Ru3Co(001) surface in C2/m, monoclinic, 13.7 Å thick | DFT-r2SCAN (remark: doubtful) | work function 4.78 eV
Sc3AlIn2N6(100) surface in C2/m, monoclinic, 14.1 Å thick | DFT (LDA) | ionization potential 4.22 eV